Within r2SCAN+D3(BJ), NbMoReWS8 [Pmm2] (-2% biaxial strain in the (010) plane) is found to have a computed band gap of 0.00 eV.